First-principles data

Within r2SCAN meta-GGA, a SrB2C2(201) slab (space group P4/mbm) is found to have a γ_surf of 1.20 J/m^2.

Mg2HfV2O6 (space group Pnma) was studied in r2SCAN+U, where its heat of formation equals -2.88 eV atom⁻¹.